{"compound": "Ag diffusion along the Σ9 (221)[1-10] symmetric tilt grain boundary in fcc Rh", "method": "DFT-PBEsol", "remark": "the same calculation in r2SCAN missed its lab check", "total activation energy for diffusion along [1-10] [eV]": 2.35, "total activation energy for diffusion along [11-4] [eV]": 2.63, "activation energy in the easiest direction minus the bulk value [eV]": -1.47, "activation enthalpy of s·δ·Dgb relative to volume diffusion, lowest-energy direction [eV]": -1.81}
{"compound": "Re diffusion along the (10-11)[1-210] symmetric tilt grain boundary in hcp Ru", "method": "DFT-PBEsol", "remark": "the same calculation in r2SCAN missed its lab check", "total activation energy for diffusion along [1-210] [eV]": 4.24, "total activation energy for diffusion along [10-1-2] [eV]": 4.79, "activation energy in the easiest direction minus the bulk value [eV]": -1.36, "activation enthalpy of s·δ·Dgb relative to volume diffusion, lowest-energy direction [eV]": -1.46}